Computed values

Formula  Symmetry  System  Theory  Remark  Result
HF adsorbed on β-Si3N4(0001) with 6.0 OH and 6.0 NH per nm²  -  coverage 0.67 per nm², intact  RPA+rSE@PBEsol//r2SCAN+rVV10  not checked against measurements; the surface is metastable, as it has a lower form  adsorbate binding energy E_b (more negative = stronger binding) -0.50 eV
transition state of the gas-phase ligand exchange Ni(acac)2 + AlH3 → NiH(acac) + AlH2(acac)  -  triplet path, step 2 of 2; acac: acetylacetonate  ωB97X-D3(BJ)  -  r(Al–O) for the bond made in the reaction 1.79 Å; Mayer bond order for the aluminum–oxygen bond established in the course of the reaction 0.93
Cu_4 on the α-cristobalite SiO2(101) surface, surface Cl concentration 4.9 nm⁻²  -  no reaction with the surface  r2SCAN+rVV10  this method missed its lab check; rests on an intact structure that is metastable against reacting with the surface; the flat form isn't level  energy of the heaped or upright form less the flat-lying form 0.27 eV
third transition state in the aqueous cleavage of the Si-Ge bond of Si(GeH3)(OH)2-GeH3 (a cluster model of SiGe) by water (helped by H3PO4)  -  3 further explicit waters, etchant at 1 mol/L, associative path; at this point: 2 H transfers  B3LYP-D4/C-PCM  -  Si(central)–Ge(leaving) bond length 4.236 Å; imaginary frequency (absolute value) 1159 cm-1
Re  P63/mmc  vacancy-mediated migration of silicon, occupying the Re lattice site, associated with a missing Re atom  r2SCAN  not checked against measurements  E_m (3D) 1.57 eV; energy of the highest solute–vacancy exchange transition state above the lowest-energy solute–vacancy pair 1.00 eV; vacancy–solute binding energy, positive for attraction 0.30 eV
amorphous ternary oxide containing indium and gallium in a mole ratio of 1 to 1  -  O atom (bonded to 1 In and 2 Ga; 3.47 Å from the defect) at interstitial H (charge +1; as a hydroxyl; nearest metals In at 2.7 Å, Ga at 2.7 Å, In at 2.7 Å, Ga at 2.8 Å and In at 2.9 Å)  r2SCAN  not checked against measurements; a learned potential made the glass; includes a lasting rearrangement of the glass; without the cell's charged background, about 0.2 eV higher per unit of positive charge; with the core hole its sign may differ  O 1s BE shift (initial state only) vs. mean O BE of the defect-free film 0.27 eV; O 1s binding energy shift in the initial-state approximation, relative to the same atom without the defect -0.12 eV
hawleyite (CdS)  -  interstitial tungsten atom (W(i))  DD-RSH-CAM  a lower state may be missing; this method missed its lab check on levels  zero-phonon energy for hole capture at a centre of charge +2 1.47 eV; relaxation energy E_rel (hole capture, initial charge +2) 1.88 eV
HBr on pristine TiN(111) with an outermost Ti layer  -  undissociated, 1.08 molecules/nm²  r2SCAN+rVV10  the slab's magnetism is unchecked; the slab's magnetism is probably much exaggerated; at best metastable, as a reacted form is lower in r2SCAN+rVV10  shortest bond from adsorbate Br to surface Ti 2.68 Å; largest Δd(Br-H) on adsorption 0.050 Å
amorphous In-Ga-Zn oxide (In:Ga:Zn = 2:2:1)  -  O atom (bonded to 2 In, 1 Ga and 1 Zn; 3.95 Å from the defect) at interstitial H (charge -1; as a hydroxyl; nearest metals In at 2.6 Å, In at 2.6 Å, In at 2.7 Å, Ga at 2.8 Å and In at 2.8 Å)  HSE06 on r2SCAN geometries  such values missed their lab check; a learned potential made the glass; it may ionize in a larger cell; metals trap two of the electrons, and in HSE06 such forms are almost never as stable as charge +1  ¹⁷O NMR quadrupolar coupling parameter C_Q -1.54 MHz
GaN(0001), with OH on three in four of the top Ga atoms and H2O on the rest  -  reaction O-H* + MoO2Cl2 → O-MoO2Cl* + HCl (first ligand exchange), surface cell area 1.05 nm²  RPBE//r2SCAN+rVV10  not checked against measurements; other bonds change too; the polar slab has an unscreened field  pre-reaction adsorption energy, negative when bound 0.75 eV; energy change on going from the separated reactants to the separated products 0.70 eV; energy of the adsorbed products relative to the separated reactants, before desorption 0.63 eV; energy required to desorb the gaseous product 0.06 eV
wurtzite-type AlN  -  (0001) film, biaxial strain ε = 0%, lowest-lying unconstrained +P to −P path found, 48 f.u.  PBEsol  not checked against measurements  ΔE_sw (switching barrier) 93.6 meV per formula unit
Cl-terminated Si0.5Ge0.5(100)-(2×1) surface with one Cl per dimer atom  -  etch step (*Si)2GeCl2 + H(g) → (*Si)GeHCl2 + *Si• (H• breaking the Ge-Si back bond, from the Ge side; once the site has reacted with 1 Cl2), site with one Ge atom initially bonded to two Cl (2.14, 2.24 Å) and two Si (2.37, 2.46 Å), 1.22 nm² surface cell  r2SCAN+rVV10  not checked against measurements; includes the strain of a crowded layer; one random arrangement of the alloy  ΔE from the separated reactants to the product -1.97 eV; ΔE_rxn (separated reactants → product, most favourable site found) -2.13 eV
non-crystalline In–Ga–Zn oxide with [In]:[Ga]:[Zn] = 4:2:3  -  Zn atom (bonded to 4 O; 2.61 Å from the defect) at interstitial H (charge -1; as a hydroxyl; nearest metals Zn at 2.4 Å, Zn at 2.6 Å, Ga at 2.7 Å, In at 2.8 Å and In at 2.8 Å)  r2SCAN  such values missed their lab check; a learned potential made the glass; metals trap two of the electrons, and in HSE06 such forms are almost never as stable as charge +1  ⁶⁷Zn quadrupole coupling constant (C_Q) 21.5 MHz; η (EFG) 0.40
N vacancy in a TiN(001)-electrode stack of amorphous ZrO2 holding 5.2 more O per nm²  -  electrode site coordinated to 6 Ti, 4.3 Å in from interface 1, density per area 8.6×10¹³ cm⁻²  r2SCAN  one site in one model; not checked against measurements  E_f(E_F,electrode) relative to molecular N2 3.19 eV
α-AlF3(01-12) with one extra AlF3 formula unit  -  ligand transfer F* + BCl3 → Cl* + BFCl2, which hands Cl to the added Al atom (originally bonded to 5 F; already with 2 Cl in place of as many F), surface unit cell of 1.92 nm²  HSE06-D3(BJ)//r2SCAN+rVV10  not checked against measurements; a state may be metastable  E_rxn for the most stable form of the surface found, isolated reactants to isolated products -0.22 eV
AlH(CH3)2 on Al/Ir-terminated IrAl(110)  -  -  r2SCAN+rVV10//rev-vdW-DF2  the same calculation in rev-vdW-DF2 missed its lab check; a bond is so stretched that an adsorbate may be little more than its pieces  adsorption energy ΔE_ads (exothermic negative) -3.22 eV; formation energy with Al(s), CH4(g) and H2(g) as reference states -1.27 eV
tungstenite (WS2)  P63/mmc  interstitial cobalt atom (Co(i))  HSE06  a lower state may be missing; this method missed its lab check  maximum stable charge state 1 e; lower end of the stable charge-state range -1 e
bare Ru(0001)  -  N atom (bonded to 2 C, and to Ru of the surface) of intact adsorbed pyridine, coverage 0.99 per nm²  r2SCAN+rVV10  -  nitrogen–carbon bond length 1.38 Å; adsorbate–substrate bond distance d(N–Ru) 2.08 Å; Δz above the uppermost heavy atom of the adsorbate-free surface 2.1 Å
bimolecular oxidative-addition reaction between IrCl(CO)2(g) and HCl(g) producing IrHCl2(CO)2(g)  -  -  ωB97X-D3(BJ)  -  change in entropy from reactants to products at 298 K and 1 bar -152.4 J/(mol K); reaction zero-point energy change ΔE_ZPE 9.0 kJ mol⁻¹
the gas-phase ion-pair formation e⁻ + GaH(NMe3) → Ga(NMe3)⁺ + H⁻ + e⁻  -  -  ωB97M-V//ωB97X-D3(BJ)  not checked against measurements  thermodynamic energy threshold E_thr at 0 K 6.83 eV
diamond cubic Si  -  interstitial niobium atom (Nb(i)), charge +1, spin 1, about C3v symmetry, nucleus: Si with 4 Si at 2.33 to 2.44 Å and 1 Nb at 2.49 Å, 2.49 Å from the atom with the most spin, mean of 3 alike  DD-PBE0 on HSE06 geometries  sensitive to the k-mesh  net unpaired spin inside the atomic Voronoi polyhedron 0.052 electrons
an extra Rh atom in amorphous Si3N4  -  charge +1, mean over cells  r2SCAN  not checked against measurements; a learned potential made the glass; the guest binds to a flaw of the glass in some cells; a lower path may be missing  activation barrier for moving 10 Å from the ground-state site 3.76 eV
the gas-phase protolysis RhH(CO)4 + HCOOH → Rh(HCOO)(CO)4 + H2  -  -  ωB97X-D3(BJ)  -  internuclear separation of the reacting Rh–H bond in the first reactant 1.58 Å; Rh-H Mayer BO (reacting bond, reactant 1) 0.78; Hirshfeld partial charge on the Rh atom of the first reactant 0.16 e; reacting H-O bond distance in reactant 2 0.97 Å; MBO of the reacting H–O bond in reactant 2 0.95
the gas-phase dissociative ionization e⁻ + InH2I → InHI + H⁺ + 2 e⁻  -  -  B2GP-PLYP-D3(BJ)//ωB97X-D3(BJ)  not checked against measurements  thermodynamic energy threshold E_thr at 0 K 16.33 eV
gas-phase ligand exchange MoH2Cp2 + Zn(C2H5)2 → MoH(C2H5)Cp2 + ZnH(C2H5)  -  -  ωB97M-V//ωB97X-D3(BJ)  -  κ_Eck at 100 °C for the highest-lying TS 1; κ_Eck at 200 °C for the highest-lying TS 1; κ_Eck at 300 °C for the highest-lying TS 1; κ_Eck at 400 °C for the highest-lying TS 1
free pair of neutral helium and arsenic atoms  -  projectile: As, target: He at rest, energy: lab frame, scattering: classical, potential: repulsive part, state: lowest found  scalar-relativistic r2SCAN  not checked against measurements  S_n at 1972 eV 260 eV Å²; S_n at 5915 eV 375 eV Å²; S_n at 19718 eV 468 eV Å²; S_n at 59155 eV 508 eV Å²
Al2O3 on the cation-terminated In0.5Ga0.5As(001) surface  -  Al atom (bonded to 4 O at 1.75 to 1.86 Å; 1.1 Å into the amorphous Al2O3 from the interface) in a stack  r2SCAN ΔSCF on HSE06 geometries  atoms' shifts narrowly missed their lab check; one small model of the interface; the alloy is an ordered stand-in; the frozen core made Al's shifts 12% off in test molecules  core-level shift (CLS) of Al 2p from its mean binding energy at interior sites of the amorphous Al2O3 -0.12 eV
amorphous In-Ga-Zn oxide (In:Ga:Zn = 3:1:2)  -  Zn atom (bonded to 4 O; 3.67 Å from the defect) at interstitial H (charge -1; as a hydroxyl; nearest metals In at 2.6 Å, In at 2.7 Å, In at 3.0 Å, In at 3.0 Å and In at 3.1 Å)  HSE06 on r2SCAN geometries  such values missed their lab check; a learned potential made the glass; the structure isn't a minimum in HSE06; it may ionize in a larger cell; metals trap two of the electrons, and in HSE06 such forms are almost never as stable as charge +1; includes a lasting rearrangement of the glass  ⁶⁷Zn quadrupole coupling constant (C_Q) 32.7 MHz
α-Al2O3  -  interstitial lithium atom (Li(i))  HSE06 + a hydrogenic model with r2SCAN's band mass  a lower state may be missing; the host's gap may be too narrow; this method missed its lab check  (+1/0) thermodynamic transition level above the valence band edge 8.06 eV; (+1/0) thermodynamic transition level below the conduction band edge 0.05 eV
the gas-phase dissociation GeMe3(NMe2) → GeMe3 + NMe2  -  -  ωB97M-V//ωB97X-D3(BJ)  not checked against measurements  0 K bond dissociation energy 3.23 eV
single interstitial Ga atom in a-W2N  -  geometry-optimized from the largest cavities, site average  PBEsol on r2SCAN geometries  the same calculation in r2SCAN missed its lab check; a learned potential made the glass; some hops end in hardly any well; the glass settled further at some sites; single hops understate the barrier to diffusion  smallest single-jump activation barrier 1.05 eV; dissolution energy at the saddle point of the lowest-barrier hop, relative to bulk Ga 1.16 eV
free pair of neutral helium and thallium atoms  -  spin-polarized (unrestricted), lowest state found  scalar-relativistic r2SCAN  -  net number of unpaired electrons at 0.8 Å 1; net number of unpaired electrons at 0.9 Å 1; net number of unpaired electrons at 1 Å 1; net number of unpaired electrons at 1.1 Å 1; net number of unpaired electrons at 1.2 Å 1; net number of unpaired electrons at 1.3 Å 1